First-principles data

1. LaBiO2Se (space group I41/amd): r2SCAN net magnetic moment μ 0.00 Bohr magnetons per atom
2. BO (space group R-3m): r2SCAN+D4 net magnetic moment μ 0.00 Bohr magnetons per atom
3. CaPrPd6 (space group P4/mmm): r2SCAN (remark: 4f moments left out) net magnetic moment μ 0.00 Bohr magnetons per atom
4. CeTm2Co (space group Pnma): r2SCAN (remark: 4f moments left out) net magnetic moment μ 0.28 Bohr magnetons per atom
5. Ca8Cd7As6Se6 (space group Cm): r2SCAN net magnetic moment μ 0.00 Bohr magnetons per atom
6. MnO2 (space group Pbcn): r2SCAN+U net magnetic moment μ 0.00 Bohr magnetons per atom
7. Ba4Sc3TcO12 (space group Cmmm): r2SCAN net magnetic moment μ 0.00 Bohr magnetons per atom
8. KCr22S36 (space group P-1): r2SCAN (remark: the magnetic order is undecided) net magnetic moment μ 0.93 Bohr magnetons per atom
9. Cs2Zr6TiTa2C6Bi4 (space group R-3): r2SCAN (remark: the magnetic order is undecided) net magnetic moment μ 0.05 Bohr magnetons per atom
10. Ra5Sb4Te3 (space group C2/m): r2SCAN+rVV10 net magnetic moment μ 0.00 Bohr magnetons per atom
11. Ta4SbS (space group P4mm): r2SCAN net magnetic moment μ 0.00 Bohr magnetons per atom
12. KTaMo2Se6 (space group P-62m): r2SCAN+rVV10 net magnetic moment μ 0.00 Bohr magnetons per atom